DFT results

In1 Y2 Zn6 (space group No. 164); r²SCAN; DOS at the Fermi level: 0.60 per eV per atom
B1 Nb4 Zn1 (space group No. 124); r²SCAN; DOS at the Fermi level: 0.71 per eV per atom
Au7 Pd4 Y1 (space group No. 2); r²SCAN; DOS at the Fermi level: 0.32 per eV per atom
La6SiSe3S2 (space group C2/m); r2SCAN+rVV10; DOS at the Fermi level: 0.41 per eV per atom